[MACE-MPA-0 (machine-learned potential)] Cd₅ZnSTe₅ in Pmm2, no. 25, neutral V_Te (site 2 of 5), vs. pure elements, 24 atoms/cell: defect formation energy = 2.46 eV
[hybrid DFT (HSE06)] TiCuAl in I4mm, no. 107, neutral V_Cu, vs. pure elements, 27 atoms/cell (remark: doubtful: it includes the strain energy of another functional's geometry): defect formation energy = 1.19 eV
[hybrid DFT (HSE06)] Nb6WZn in I4/mmm, neutral W vacancy, 32-atom cell, from the pure elements (remark: doubtful: it includes the strain energy of another functional's geometry): defect formation energy = 2.30 eV
[DFT (PBEsol)] Ta₂Nb₄CN₅ in C2/m, no. 12, neutral V_Nb (next to 6 N), vs. pure elements, 36 atoms/cell: defect formation energy = 2.29 eV
[SCAN] Li₃TaO₄ in P2/c, no. 13, neutral V_Li (site 4 of 6), vs. pure elements, 48 atoms/cell (remark: doubtful: it includes the strain energy of another functional's geometry): defect formation energy = 5.17 eV
[hybrid DFT (HSE06)] BaAg₃Sb₂ in P1̄, no. 2, neutral V_Ag (next to 7 Ag and 3 Sb), vs. pure elements, 24 atoms/cell (remark: doubtful: it includes the strain energy of another functional's geometry): defect formation energy = 0.30 eV
[rev-vdW-DF2] TiIrSi in P31m, no. 157, neutral Ti_Ir, vs. pure elements, 27 atoms/cell (remark: doubtful: it includes the strain energy of another functional's geometry): defect formation energy = 0.81 eV
[PET-MAD-S 1.6 (machine-learned potential)] Nb₄AlC₂As in P6̄m2, no. 187, neutral V_Nb (site 1 of 2), vs. pure elements, 32 atoms/cell: defect formation energy = 2.99 eV